Calculated properties

Crystal	Space group	System	Method	Remark	Result
h-boron nitride	P63/mmc, No. 194	point defect Vac_N, at the experimental lattice parameters, charge state +1	r2SCAN	the vacancy's electrons may be shared out unevenly	average net Bader charge of 2 boron atoms at a distance of 1.4 Å from the defect centre 1.71 e; B Bader charge (one atom, 1.5 Å from the defect center) 1.70 e; average net Bader charge of 3 nitrogen atoms at a distance of 2.4 Å from the defect centre -2.22 e; average net Bader charge of 3 nitrogen atoms at a distance of 2.5 Å from the defect centre -2.22 e; average net Bader charge of 3 boron atoms at a distance of 2.9 Å from the defect centre 2.23 e; average net Bader charge of 2 boron atoms at a distance of 3.3 Å from the defect centre 2.22 e
α-quartz silicon dioxide	-	point defect B_i, charge -1, atom: B with 1 O at 1.31 Å and 2 Si at 1.96 to 1.98 Å, part of the defect	r2SCAN	-	QTAIM atomic charge of B in the ground state -0.18 e
4H-SiC	P63mc	As on Si's site next to B on C's site, 4H polytype, charge 0, on the C site with 4 Si at 1.89 Å and the Si site with 4 C at 1.89 to 1.90 Å, atom: B with 3 Si at 1.92 to 1.93 Å and 1 As at 1.93 Å, part of the defect	r2SCAN	-	QTAIM atomic charge of B in the ground state -1.72 e